Computed values

crystal	space group	system	experiment	method	remark	net magnetic moment μ [μB per atom]
2H-vanadium diselenide	-	-	-	DFT-LDA	-	0.16
Ca4Mn4Sn3Ge	#107	-	-	r2SCAN meta-GGA	not the ground state	1.46
Ca3MnC4	#12	-	-	HSEsol	-	0.33
Ta3MnRh4	#139	-	-	r2SCAN+SOC	-	0.44
Fe2CuAl3	P4/mmm	+1.5% uniaxial strain along [110]	-	r2SCAN meta-GGA	doubtful: the cells may be in different spin or electronic states, so their differences needn't come from the stated change	0.62
CoNi3Cu2	P3m1	-	-	TASK	-	0.63
TiNi2Si2	P4/mbm	on the lattice of MoNi2Si2	-	SOGGA11	doubtful	0.00
CoNi3	R-3m	+2.4% biaxial strain in the (0001) plane	unstrained Co0.25Ni0.75 (alloy, fcc, Fm-3m): saturation moment per atom = 0.876 μB (298 K)	HISS	doubtful: it relaxed to a cell whose proportions differ from the given one's by over 8%	1.20
Cs2KMoBr4F2	#139	-	-	r2SCAN meta-GGA	-	0.30
Mg3Mn3Se4Te2	#156	-	-	B1WC	not the ground state	1.25
MnFeSi8	#65	-	-	BEEF-vdW	doubtful	0.07
La2Cr2O3S2	#139	-	-	r2SCAN+rVV10	not the ground state	0.89
Mg3Pt6CoNi2	#12	-	-	PBEsol+SOC	-	0.29
FrOsF6	#166	-	-	MS0	-	0.38
Rh2Co3Ni	#12	+1% strain applied along the [001] axis	-	DFT-LDA	-	1.05
Ba2IrZnO6	#225	biaxial ε∥ = +1%, (001) plane	-	vdW-DF-cx	not the ground state	0.26